DFT results

| Crystal | Symmetry | Case | Functional | net spin moment [Bohr magnetons per atom] |
|---|---|---|---|---|
| HfVSnS₆ | P3m1, No. 156 | FM ordering | HSE06+D3(BJ) | 0.1 |
| CrSn₃ | I4/mmm, No. 139 | - | HSE | 1.1 |
| RuRh₄Ni₅ | P3m1, No. 156 | +2.25% biaxial strain in (0001), no Poisson relaxation | GGA-PBEsol | 0.4 |
| Cu₃Co₄Si | I4/mmm, No. 139 | - | DFT-LDA | 0.4 |